At the r²SCAN on r²SCAN+rVV10 geometries level, a surface Ir atom (bonded to O and 9 Ir, and to Mg of the adsorbate; 1.3 Å below the adsorbate-free surface's top heavy atom) beside intact adsorbed MgCp2 on 0.25 ML O(fcc)/Ir(111)-(2×2) (at a coverage of 0.98/nm²) (remark: partly dissociated, with a bond stretched by over 18%) shows a Q_Bader of Ir (ground state) of -0.09 e and a q_Bader(Ir) with the core hole (hole charge included) of -0.22 e.